First-principles data

Compound  Case  Theory  Remark  Mean F-Rh ICOHP (added F bonded to 3 Rh, in an fcc hollow) [eV]  Mean F-Rh bond order ICOBI (added F bonded to 3 Rh, in an fcc hollow)
Rh(111) slab, initially bare, with F surface coverage of 5.4 atoms per square nanometre  surface unit cell of 0.75 nm²  r2SCAN+rVV10  from a provisional projection; r2SCAN+rVV10's magnetism here may be an artefact  -1.33  0.16